Calculations on Y2Co2O7 (R-3) with r2SCAN+U yield a net magnetic moment μ of 0.00 μB/atom. Calculations on CaAgP (F-43m) with HSE06 yield a calculated minimum direct band gap of 1.36 eV and a calculated energy gap including spin-orbit interaction of 1.31 eV. Calculations on Ba₃MgGa₄ (Pmmn, orthorhombic) with r²SCAN yield a Ba 5p electron count per atom (filled states) of 6.0, a barycentre of the filled part of the Ba 5p band referenced to the Fermi energy of -14.33 eV, a Ga 4s electron count per atom (filled states) of 1.4, a barycentre of the filled part of the Ga 4s band referenced to the Fermi energy of -5.75 eV, a Ga 4p electron count per atom (filled states) of 2.8 and a barycentre of the filled part of the Ga 4p band referenced to the Fermi energy of -1.95 eV. Calculations on TiNbAl (P63/mmc) with r²SCAN yield a CIE 1976 lightness of 79, an a* of 2, a CIELAB b* of 1 and a chroma C* of 2.